First-principles data

r2SCAN+rVV10 gives the reaction O-H* + Si2Cl6 → O-SiCl3* + SiHCl3 (first ligand exchange; SiCl3 = trichlorosilyl) on SiO$_2$ (amorphous, OH coverage 4.1 nm⁻²) (simulation box cross-sectional area: 1.45 nm2) (remark: one patch of a glass that a learned potential made) a saddle-point distance R(H···Si) of the bond formed in the reaction of 2.09 Å, a saddle-point distance R(Si···O) of the bond formed in the reaction of 1.76 Å, a TS bond length of the scissile O-H bond of 1.05 Å, a Si-Si distance at the transition state (a bond that the reaction breaks) of 2.88 Å and a TS imaginary frequency (lower bound) of 426 cm-1.
r2SCAN predicts that a Zn atom (bonded to 5 O; 3.17 Å from the defect) at interstitial H (charge -1; as H on metal; nearest metals In at 1.8 Å, Ga at 1.9 Å, Zn at 2.5 Å, Zn at 3.2 Å and In at 3.3 Å) in amorphous InGaZnO_x (In/Ga/Zn molar ratio 2/1/3) (remark: not checked against measurements; a learned potential made the glass; usually not the lowest form at this charge; includes a lasting rearrangement of the glass; without the cell's charged background, about 0.2 eV higher per unit of positive charge; with the core hole its sign may differ) has an initial-state Zn 1s core-level binding energy shift relative to the Zn average in the defect-free film of 0.11 eV and a Zn 1s BE shift (initial state only, same atom, defective minus pristine) of -0.04 eV.
r2SCAN predicts that oxygen vacancy near the interface of (110)-oriented GaAs with HfO$_2$ (2.0 Å into the amorphous HfO2 from interface 1, the upper (110) face of GaAs against HfO2, at a site bonded to 3 Hf, Fermi level at the VBM of GaAs, against O2 molecules) (remark: one site in one model; not checked against measurements) has a formation energy (q = +1) of 6.18 eV, a formation energy (q = 0) of 6.51 eV, a formation energy (q = -1) of 7.73 eV and a formation energy (q = -2) of 8.34 eV.
r2SCAN predicts that a free-standing 1.2 nm diameter [2-1-10] nanowire of Pd2Al3 (space group P-3m1) (30 atoms per repeat, as Al18Pd12, 300 K, current along the wire, by projection on atomic spheres) has a ballistic conductance fraction at undercoordinated sites of 71.0 %.
HSE06 on r2SCAN geometries predicts that an O atom (bonded to 2 In and 2 Zn; 3.93 Å from the defect) at an O vacancy holding two H (charge 0; as two H on metals; the missing O was bonded to 2 In, 1 Ga and 1 Zn; nearest metals Zn at 1.7 Å, Ga at 2.0 Å, In at 2.8 Å, In at 2.8 Å and In at 3.2 Å) in amorphous InGaZnO_x (In/Ga/Zn molar ratio 3/2/1) (remark: such values missed their lab check; a learned potential made the glass; includes a lasting rearrangement of the glass) has a ¹⁷O QCC (C_Q) of -3.24 MHz.
r2SCAN gives an O atom (bonded to 2 Ga and 1 Zn; 3.54 Å from the defect) at interstitial H (charge -1; as a hydroxyl; nearest metals Ga at 2.3 Å, Ga at 2.4 Å, Ga at 2.6 Å, Zn at 2.7 Å and Ga at 3.1 Å) in amorphous Ga-Zn oxide (Ga:Zn = 5:1) (remark: not checked against measurements; a learned potential made the glass; metals trap two of the electrons; without the cell's charged background, about 0.2 eV higher per unit of positive charge; with the core hole its sign may differ) an initial-state O 1s core-level binding energy shift relative to the O average in the defect-free film of -0.35 eV and an O 1s BE shift (initial state only, same atom, defective minus pristine) of -0.12 eV.
B3LYP-D4/C-PCM gives Y(OH)F(H$_2$O)-OY(OH)$_2$(H$_2$O) in an aqueous medium (prior to attack on the bond marked by the dash) an Y–O distance to the leaving group of 2.242 Å.
r2SCAN gives Be on Ga's site next to Cl on O's site in beta-Ga2O3 (space group C2/m) (in its lowest form at each charge) (remark: not checked against measurements) a lowest eigenvalue of the elastic dipole tensor in charge state 0 (positive for lattice expansion) of -1.4 eV, a second-largest principal component of the elastic dipole tensor for charge state 0 (positive if the defect expands the lattice) of -1.1 eV and a maximum eigenvalue of the elastic dipole tensor P$_{ij}$ for q = 0 (positive = expansive) of 8.3 eV.
optB88-vdW//rev-vdW-DF2 predicts that the reaction Al(N(CH3)2)* + H* → Al* + HN(CH3)2* on Al/Cu-terminated η2-CuAl(001) (axes b < c < a) (remark: this method puts whole depositions too far uphill) has a surface reaction energy ΔE, each adsorbate in its own cell of 0.29 eV.
r2SCAN+rVV10//rev-vdW-DF2 predicts that the reaction SiH3CH3* → SiH2CH3* + H* on Si-terminated Mo3Si(110) precovered with 8.9 Si per nm² (1.35 nm² cell) (remark: the same calculation in rev-vdW-DF2 missed its lab check on clean surfaces' barriers; the barrier may be too low, as DFT didn't follow the whole path) has a transition-state energy relative to the adsorbed reactant of 0.34 eV, a reverse reaction barrier with respect to separately adsorbed products of 1.53 eV and a transition-state energy referenced to the vapour-phase reactant of -0.02 eV.
LAK on r2SCAN geometries gives an O atom (bonded to 1 In and 3 Zn; 2.73 Å from the defect) (the lower in coupling of 2 such) at interstitial H (charge -1; as H on metal; nearest metals Zn at 1.6 Å, Zn at 1.9 Å, Zn at 2.1 Å, Zn at 3.0 Å and Zn at 3.1 Å) in amorphous In-Zn-O with In:Zn = 1:5 (remark: such values missed their lab check; a learned potential made the glass; usually not the lowest form at this charge) a ¹⁷O QCC (C_Q) of 1.92 MHz.
DD-r2SCAN gives N$_{B}$ in zinc blende boron nitride (total spin moment of 0 μB in the 0 charge state and 1 μB in the -1 charge state) (remark: a lower electronic state was found; such values missed their lab check) a Franck–Condon relaxation energy in charge state 0 after a vertical transition from charge state -1 of 2.11 eV, a Huang–Rhys factor for lattice relaxation after the charge-state change -1 → 0, evaluated in charge state 0 of 21, a ħω_eff, charge state q = 0, along the 0/-1 configuration coordinate of 96 meV, a ħω_eff, charge state q = -1, along the 0/-1 configuration coordinate of 78 meV and a photoluminescence linewidth at 0 K for recombination of a valence-band hole with the defect in charge state -1 of 0.63 eV.